Calculated properties

In₂SnTe₄ (space group R3̄m) / r2SCAN+SOC (remark: doubtful: it includes the strain energy of another functional's geometry) / formation enthalpy: -0.34 eV/atom
Ti2IrSi2 (space group P4/mbm) / LDA (remark: doubtful: it includes the strain energy of another functional's geometry) / formation enthalpy: -0.98 eV/atom
SnGeSSe (space group R3m) / PBEsol (remark: doubtful: it relaxed to a cell whose proportions differ from the given one's by over 8%) / lowest zone-centre optic mode frequency (negative when imaginary): 61.77 cm-1
Al₂Ga₃As₅ (space group I4̄m2), on the lattice of Ga3Al2P5 / DSH / calculated direct gap Eg,dir: 2.082 eV; vs measured: Al0.40Ga0.60As (alloy, F-43m): band gap 1.92 eV (film, 296 K, band-edge photoluminescence peak energy, composition by AES)